First-principles data

Compound, System, Theory, Nearest-neighbour O_ads–Mo_surf distance [Å], Nearest-neighbour C_ads–Mo_surf distance [Å], d_O–C of the adsorbed species [Å], d_C–H of the adsorbed species [Å], d_O–H of the adsorbed species [Å]
HCOOH on Br/Mo(321) at an Br precoverage of 6.3 atoms/nm², A = 1.11 nm², rev-vdW-DF2, 2.14, 2.34, 1.44, 1.11, 1.00